DFT results

According to Stillinger-Weber (force field), orthorhombic Zn₃CdSTe₃ in Pmm2 has a bulk modulus K of 66 GPa. According to MACE-MPA-0 (machine-learned potential), tetragonal Al₂TiLaO₆ in P4/mmm has a bulk modulus K of 192 GPa. According to PET-OMAD-S (machine-learned potential), rhombohedral ZnMgSi₂O₆ in R3 has a bulk modulus K of 197 GPa. According to Stillinger-Weber (force field), trigonal Zn₃CdS₂Se₂ in P3m1 has a bulk modulus K of 74 GPa. According to PBE+D3(BJ), Ti2SSe3 in P3m1 has a bulk modulus K of 43 GPa. According to PET-MAD-S 1.6 (machine-learned potential), trigonal Mo₂WN₃ in P-3m1 has a bulk modulus K of 308 GPa. According to PBE, tetragonal ReGe₂ in I4/mmm has a bulk modulus K of 165 GPa. At the r2SCAN level, NiAs-type AlAs in P63/mmc shows a bulk modulus K of 94 GPa. Experimentally, AlAs (P63/mmc) has a bulk modulus of 73 GPa (NiAs type, high-pressure phase, extrapolated to zero pressure, EDXD).